Computed values

formation of HCl* and Si* from SiCl* and H* on the Si-terminated PtSi (011) facet (axis convention b < a < c)
functional: r²SCAN+rVV10//rev-vdW-DF2
remark: the same calculation in rev-vdW-DF2 missed its lab check
activation barrier from the separately adsorbed reactants: 2.03 eV

Nb(CH3O)* + H* → Nb* + CH3OH* step on the Si-terminated (10-12) facet of NbSi2
functional: optB88-vdW//rev-vdW-DF2
remark: the same calculation in rev-vdW-DF2 missed its lab check; a much lower path may exist
activation barrier from the separately adsorbed reactants: 2.47 eV

the reaction Ti(N(CH3)2)2(C2H5)Cl* + H* → Ti(N(CH3)2)2Cl* + C2H6* on Al-terminated γ-TiAl(110)
functional: rev-vdW-DF2
remark: this method missed its lab check
activation barrier from the separately adsorbed reactants: 1.14 eV

reaction of adsorbed HF with adsorbed O to form adsorbed OH and adsorbed F on iridium (111)
functional: rev-vdW-DF2
remark: this method missed its lab check; the top lies below the separated reactants or products
activation barrier from the separately adsorbed reactants: 0.11 eV

the reaction CH3CH2CO* + O* → CH3CHCO* + OH* on Co(0001)
functional: optB88-vdW//rev-vdW-DF2
remark: the same calculation in rev-vdW-DF2 missed its lab check
activation barrier from the separately adsorbed reactants: 1.24 eV

the reaction CH3N(CH2)CH2* + O* → CH3N(CH)CH2* + OH* on Mo(110)
functional: rev-vdW-DF2
remark: this method missed its lab check
activation barrier from the separately adsorbed reactants: 1.32 eV

surface reaction CH3C(O)CHO(ads) + O(ads) → CH3C(O)CO(ads) + OH(ads) on Cu(111)
functional: RPBE//rev-vdW-DF2
activation barrier from the separately adsorbed reactants: 0.96 eV

Si3H8* + Cl* -> SiH3SiH2SiH2* + HCl* on Ni/Si-terminated NiSi (111)
functional: optB88-vdW//rev-vdW-DF2
remark: the same calculation in rev-vdW-DF2 missed its lab check
activation barrier from the separately adsorbed reactants: 1.38 eV

reaction of adsorbed NH with adsorbed O to give adsorbed OH and adsorbed N on the Si-terminated (112) surface of tetragonal WSi2
functional: rev-vdW-DF2
remark: this method missed its lab check; the surface itself rearranges
activation barrier from the separately adsorbed reactants: 0.71 eV

surface reaction CH2CHCHCH2O(ads) + O(ads) → CH2CHCCH2O(ads) + OH(ads) on Ru(10-15)
functional: r²SCAN+rVV10//rev-vdW-DF2
remark: the same calculation in rev-vdW-DF2 missed its lab check
activation barrier from the separately adsorbed reactants: 1.95 eV

surface reaction TaF5_ads + H_ads → TaF4_ads + HF_ads on Si-terminated TaSi2(10-12)
functional: RPBE//rev-vdW-DF2
remark: the barrier may be too low, as DFT didn't follow the whole path
activation barrier from the separately adsorbed reactants: 1.52 eV

the reaction C2H5* + O* → CH3CH* + OH* on W(110)
functional: rev-vdW-DF2
remark: this method missed its lab check
activation barrier from the separately adsorbed reactants: 1.35 eV